According to HSE, a F interstitial next to P incorporated on the N sublattice in GaN (total magnetic moment 0 μB for q = +1 and 1 μB for q = 0) (remark: one charge is never the lowest (negative U); such values missed their lab check) has a lattice relaxation energy in charge state +1, starting from the relaxed structure of charge state 0 of 1.62 eV.

According to DD-r2SCAN, Hf on In's site next to a vacancy of O in bixbyite In2O3 (Ia-3) (on the In site with 6 O neighbours at a mean 2.19 Å, net spin 0 μB at charge +3 and 1 μB at charge +2) (remark: the pair isn't bound at some charges; from an extrapolated curve; such values missed their lab check) has a lattice relaxation energy in charge state +2, starting from the relaxed structure of charge state +3 of 0.78 eV and a Huang-Rhys parameter for charge state +2, from the relaxed geometry of charge state +3 of 31.

According to DD-r2SCAN, an O monovacancy next to Mg incorporated on the Si sublattice in low quartz (SiO2) (spin state with total moment 0 μB for defect charge 0 and 1 μB for defect charge -1, metastable form of the defect at charge -1) (remark: from an extrapolated curve; such values missed their lab check) has a lattice relaxation energy in charge state -1, starting from the relaxed structure of charge state 0 of 4.35 eV.

At the HSE level, Be on B's site in h-BN (P63/mmc) (net spin 1 μB at charge 0 and 0 μB at charge -1) (remark: from an extrapolated curve; such values missed their lab check) shows a lattice relaxation energy in charge state 0, starting from the relaxed structure of charge state -1 of 0.28 eV and a Huang-Rhys parameter for charge state 0, from the relaxed geometry of charge state -1 of 2.1.